compound	symmetry	theory	volume [Å³ per atom]
MgLa2Zn3Al4	P-4m2	r²SCAN	20.8